LC-ωPBE-D3(BJ)/SMD//B3LYP-D4 gives acidic Y–O hydrolysis (cluster: Y(OH)2(H2O)-OY(OH)2(H2O), model for: Y2O3, etchant: aq. H3O⁺) (3 further explicit waters, etchant at 1 mol/L, hydrolysis) (remark: this method missed its lab check; the change with temperature is unreliable; the metal has fewer neighbors than in many solids, so may react far more easily than its film; the metal may hold too few waters; ωB97M-V's barriers on metals are below measured ones; forms with a further bridge, which can be much lower, were left out) a log10(k_Eyring/s⁻¹) per bond at 80 °C with 1 mol/L etchant of 6.9 and a log10(k_Eyring/s⁻¹) per bond at 160 °C with 1 mol/L etchant of 7.7.
r2SCAN-D4/SMD//B3LYP-D4 predicts that the aqueous cleavage of the Si-O bond of Si(OH)3-OC(O)CH3 (a cluster model of deposited SiO2) by water (3 further explicit waters, in pure water, associative path) (remark: this method missed its lab check; the change with temperature is unreliable; rough, as its top isn't a saddle) has a log10 of the Eyring rate constant per bond (s⁻¹) in pure water at 80 °C of 6.5 and a log10 of the Eyring rate constant per bond (s⁻¹) in pure water at 160 °C of 6.1.
LC-ωPBE-D3(BJ)/SMD//B3LYP-D4 predicts that the aqueous oxidation of the Si-Ge bond of SiH2(OH)-GeH3 (a cluster model of SiGe) by H2O2 with HCl (3 further explicit waters, etchant at 1 mol/L, its parts already together, multistep oxidation) (remark: this method missed its lab check; the change with temperature is unreliable; ωB97M-V's barriers for Ge and SiGe are far above those from measured etch rates) has a decadic logarithm of the Eyring–Polanyi rate per bond in s⁻¹ at 80 °C with the pre-formed etchant complex at 1 mol dm⁻³ of -4.0.
LC-ωPBE-D3(BJ)/SMD//B3LYP-D4 gives Si-H bond scission in Si(SiH3)2(OH)-H by F⁻ and NH4⁺ in aqueous solution (model of silicon) (3 further explicit waters, etchant at 1 mol/L, its parts already together, associative path) (remark: this method missed its lab check; the change with temperature is unreliable) a decadic logarithm of the Eyring–Polanyi rate per bond in s⁻¹ at 80 °C with the pre-formed etchant complex at 1 mol dm⁻³ of -0.3.
DLPNO-CCSD(T)/CBS//B3LYP-D4 plus ωB97M-V/SMD solvation gives the Si–H hydrolysis step for SiH2(SiH3)-H in water, facilitated by NH3 (silicon cluster model) (3 further explicit waters, etchant at 1 mol/L, associative path) (remark: this method missed its lab check; the change with temperature is unreliable) a log10(k_Eyring/s⁻¹) per bond at 80 °C with 1 mol/L etchant of -3.9.
ωB97M-V/C-PCM//B3LYP-D4 gives Zr-O bond breaking by OH⁻(aq) in ZrO2 modeled as a Zr(OH)2F-OZr(OH)3 cluster (3 further explicit waters, etchant at 1 mol/L, hydrolysis) (remark: this method missed its lab check; the change with temperature is unreliable; the metal has fewer neighbors than in many solids, so may react far more easily than its film; the metal may hold too few waters; ωB97M-V's barriers on metals are below measured ones; forms with a further bridge, which can be much lower, were left out) a log10(k_Eyring/s⁻¹) per bond at 80 °C with 1 mol/L etchant of 4.0.
r2SCAN-D4/SMD//B3LYP-D4 gives the hydrolysis of the Si-Si bond in SiH(SiH3)2-SiH3 (a cluster model of silicon) in aqueous solution (4 further explicit waters, in pure water, direct path with no adduct) (remark: this method missed its lab check; the change with temperature is unreliable) a log10 of the Eyring rate constant per bond (s⁻¹) in pure water at 80 °C of -9.4 and a log10 of the Eyring rate constant per bond (s⁻¹) in pure water at 160 °C of -6.9.
ωB97M-V/C-PCM//B3LYP-D4 predicts that the aqueous cleavage of the Hf-O bond of Hf(OH)3-OY(OH)2(H2O) (a cluster model of doped or mixed HfO2) by F⁻ (3 further explicit waters, etchant at 1 mol/L, a path on which the metal first binds the new group) (remark: this method missed its lab check; the change with temperature is unreliable; the metal has fewer neighbors than in many solids, so may react far more easily than its film; the metal may hold too few waters; ωB97M-V's barriers on metals are below measured ones; forms with a further bridge, which can be much lower, were left out) has a log10(k_Eyring/s⁻¹) per bond at 80 °C with 1 mol/L etchant of 5.6.
ωB97M-V/C-PCM//B3LYP-D4 gives the aqueous oxidation of the Si-Ge bond of Si(OH)3-GeH3 (a cluster model of SiGe) by H2O2 with NH3 (3 further explicit waters, etchant at 1 mol/L, its parts already together, multistep oxidation) (remark: this method missed its lab check; the change with temperature is unreliable; ωB97M-V's barriers for Ge and SiGe are far above those from measured etch rates) a decadic logarithm of the Eyring–Polanyi rate per bond in s⁻¹ at 80 °C with the pre-formed etchant complex at 1 mol dm⁻³ of 2.6.
LC-ωPBE-D3(BJ)/SMD//B3LYP-D4 gives the aqueous cleavage of the Si-O bond of Si(OH)F2-OSi(OH)3 (a cluster model of SiO2) by two HF (3 further explicit waters, etchant at 1 mol/L, its parts already together, associative path) (remark: this method missed its lab check; the change with temperature is unreliable) a decadic logarithm of the Eyring–Polanyi rate per bond in s⁻¹ at 80 °C with the pre-formed etchant complex at 1 mol dm⁻³ of 5.6.
r2SCAN-D4/SMD//B3LYP-D4 gives H3PO4-mediated Si–O bond scission in the SiO2 model cluster Si(OH)F2-OSiH3 in water (1 further explicit water, etchant at 1 mol/L, associative path) (remark: this method missed its lab check; the change with temperature is unreliable) a log10(k_Eyring/s⁻¹) per bond at 80 °C with 1 mol/L etchant of 3.6 and a log10(k_Eyring/s⁻¹) per bond at 160 °C with 1 mol/L etchant of 3.6.
ωB97M-V/C-PCM//B3LYP-D4 gives HCl-mediated In–N bond scission in the InN model cluster InF2(H2O)-NHIn(OH)2(H2O) in water (3 further explicit waters, etchant at 1 mol/L, its parts already together, a path on which the metal first binds the new group) (remark: this method missed its lab check; the change with temperature is unreliable; the metal has fewer neighbors than in many solids, so may react far more easily than its film; the metal may hold too few waters; ωB97M-V's barriers on metals are below measured ones; forms with a further bridge, which can be much lower, were left out) a decadic logarithm of the Eyring–Polanyi rate per bond in s⁻¹ at 80 °C with the pre-formed etchant complex at 1 mol dm⁻³ of 0.8.